First-principles data

## bare NiSi(010), in the setting Pnma, whose b is the shortest axis, surface Si atom (bonded to 4 Ni and Si, and to O of the adsorbate; 0.1 Å above the adsorbate-free surface's top heavy atom; one of 2 alike) beside reacted O2 (split into 2 × O (on Si)), coverage 0.89 per nm²
r²SCAN+rVV10 results
remark: the thin slab distorts; the surface is metastable, as it has a lower form; other products may be lower
shortest bond length Si-Ni: 2.31 Å
longest bond length Si-Ni: 2.41 Å
bond length Si-Si: 2.50 Å
bond length Si-O (to the adsorbate): 1.71 Å